First-principles data

According to r²SCAN+rVV10, the ligand transfer F* + BCl3 → Cl* + BFCl2, which hands Cl to a top Hf atom (originally bonded to 6 F) on amorphous HfF4 (1.39 nm² cell) (remark: one site of one small amorphous model) has a zero-point correction to the transition-state energy (relative to the separated reactants) of 0.02 eV, a zero-point correction to the adsorption energy before reaction of 0.04 eV and a zero-point correction to the reaction energy (from the separated reactants to the separated products) of 0.02 eV.

At the r²SCAN level, C on Al's site next to interstitial O in alpha-Al2O3 in R-3c (charge +1, C1 symmetry, atom: the defect's O, with 1 C and 1 O as neighbours) shows a bond angle C-O-O of 112 degrees.

At the HISS level, an O vacancy near the interface of SiO2 on the polar faces of GaN (0.7 Å into the amorphous SiO2 from interface 1, the Ga face, (0001), of GaN against SiO2) (remark: one site in one model; a metastable level in HSE06; the same calculation in HSE06 missed its lab check) shows a transition level above valence band of GaN (+2/+1) of 2.51 eV and a transition level above valence band of GaN (+1/0) of 1.96 eV.

At the r²SCAN level, TiN in No. 225 (stretched along [111] with all other stress components relaxed to a constant 2 GPa hydrostatic tension, stress and strain in excess of their hydrostatic values) shows a transverse strain (along [1-10], at 1% tensile strain) of -0.2 %, a transverse strain (along [1-10], at 2.5% tensile strain) of -0.6 %, a transverse strain (along [1-10], at 5% tensile strain) of -1.1 %, a transverse strain (along [1-10], at 7.5% tensile strain) of -1.5 %, a transverse strain (along [1-10], at 10% tensile strain) of -1.9 % and a transverse strain (along [1-10], at 12.5% tensile strain) of -2.3 %.

At the RPBE level, pseudomorphic tantalum on palladium (111) (remark: the same calculation in r2SCAN+rVV10 missed its lab check on wetting; the program warned about an electronic state; the slab's magnetism may be an artefact) shows an energy per atom to add monolayer 1 from the unstrained bulk metal (negative if it wets) of 0.35 eV, an energy per atom to add monolayer 2 from the unstrained bulk metal of -0.01 eV, an energy per atom to add monolayer 3 from the unstrained bulk metal of 0.23 eV, a change in surface energy from the first monolayer, against the bulk metal of 0.83 J/m², a binding energy per atom of the first monolayer against free atoms (positive if bound) of 7.12 eV and an energy per atom to bury the first monolayer under the substrate's top layer of -1.18 eV.

At the optB88-vdW//r²SCAN+rVV10 level, the reaction N-H* + Ru(EtCp)(dmpd) → N-Ru(EtCp)* + Hdmpd (Ru(EtCp)(dmpd) = (2,4-dimethylpentadienyl)(ethylcyclopentadienyl)ruthenium) at a full inhibitor layer of acetylacetone (enol) (bound by Hacac + NH2* → C5H7O2* + NH3; 3.4 per nm²), less one molecule per cell, on amorphous Si₃N₄ with 4.3×10¹⁴ cm⁻² NH₂ and 4.3×10¹⁴ cm⁻² NH (1.16 nm² surface unit cell) (remark: not checked against measurements; its edge-sharing tetrahedra may be unusually reactive; one patch of a glass that a learned potential made; the slab has a lower form) shows a reaction energy (from the separated reactants to the adsorbed products) of 1.54 eV.

According to RPBE+D4, diffusion of the Si vacancy in bulk tetragonal MoSi2 (remark: the same calculation in r2SCAN missed its lab check) has a migration barrier of 0.63 eV.

At the HSE06 ΔSCF level, a Si atom (bonded to 2 Si at 2.33 to 2.34 Å and 2 Ge at 2.38 Å; 8.7 Å into the Si0.75Ge0.25 from the interface) in a stack of nitrided SiO2 on Si0.75Ge0.25(110) strained to Si (remark: atoms' shifts narrowly missed their lab check; one small model of the interface; the frozen core made Si's shifts 12% too large in test molecules) shows a core-level Si 2p binding-energy shift (relative to the mean line inside the Si0.75Ge0.25) of 0.00 eV.

According to r²SCAN+rVV10, the reaction Zr* + 4 F* + 4 HCl(g) → Zr vacancy + ZrCl4(g) + 4 HF(g) at a top Zr atom (originally bonded to 6 F) on amorphous ZrF4 (1.39 nm² cell) (remark: this method missed its lab check on which materials etch; one site of one small amorphous model) has an overall reaction energy per atom removed of 3.76 eV.

At the r²SCAN level, Zn-Si co-doped wurtzite AlN with 16.7% Zn and 16.7% Si on the cation sites ((0001) film, in-plane biaxial strain 0%, a single quasi-random Al₃₂Zn₈Si₈N₄₈ configuration) (remark: the same calculation in r2SCAN+rVV10 missed its lab check) shows an electromechanical coupling kt² of 3.8 %.

According to PBEsol ΔSCF on r²SCAN+rVV10 geometries, an N atom (in N2; bonded to N, and to Rh of the surface) of reacted N2O (split into N2 (on Rh) and O (on Rh)) on bare (111)-oriented rhodium surface (at a coverage of 1.01/nm²) (remark: other products may be lower) has a core-level N 1s binding energy (from the Fermi level, calibrated to one measured line) of 400.44 eV.

At the harmonic transition-state theory on r²SCAN+rVV10//rev-vdW-DF2 level, the elementary step NH₃* + I* → NH₂* + HI* on Al/Co-terminated CoAl(110) (remark: the same calculation in rev-vdW-DF2 missed its lab check on barriers; the slab's lower magnetic state isn't used) shows a log10 of the forward rate constant in s⁻¹ (200 °C, per site at unit coverages) of -8.8, a log10 of the forward rate constant in s⁻¹ (300 °C, per site at unit coverages) of -5.1, a log10 of the forward rate constant in s⁻¹ (400 °C, per site at unit coverages) of -2.6 and a log10 of the backward rate constant in s⁻¹ (300 °C, per site at unit coverages) of 11.5.

According to r²SCAN, an O atom (bonded to 1 In and 2 Ga at 1.84 to 2.14 Å) (the higher in coupling of 2 such) in amorphous mixed oxide of indium, gallium and zinc in the atomic proportions 1:3:2 (quenched structure 5, no defects) (remark: such values missed their lab check; a learned potential made the glass) has a quadrupole coupling C_Q of ¹⁷O of 6.26 MHz and a field-gradient asymmetry η of 0.53.

According to r²SCAN+rVV10, one Y atom on free-standing monolayer 1H-MoS2 with a vacancy of one Mo and all its six S neighbours (where it lands, in a periodic sheet of 74 atoms) has a highest filled level relative to the vacuum (on the atom's side) of -5.77 eV and a lowest empty level relative to the vacuum (on the atom's side) of -5.28 eV.

According to r²SCAN, an extra Pd atom in amorphous Ta4N5 (relaxed from the largest voids, mean over sites) (remark: a learned potential made the glass) has a Bader charge of Pd (at rest) of -0.27 e, a Bader volume of Pd (at rest) of 17.7 Å³, a magnetic moment of Pd (at rest) of 0.0 μB and a distance from Pd to its nearest atom (at rest) of 2.20 Å.

At the a collision-limit estimate on PBE0-D3(BJ) level, the gas-phase reaction La(NCO)3 → La(NCO)2 + NCO (remark: not checked against measurements) shows a log10 of an upper bound on the high-pressure rate constant in s⁻¹ (200 °C) of -36.8, a log10 of an upper bound on the high-pressure rate constant in s⁻¹ (300 °C) of -27.1 and a log10 of an upper bound on the high-pressure rate constant in s⁻¹ (400 °C) of -20.3.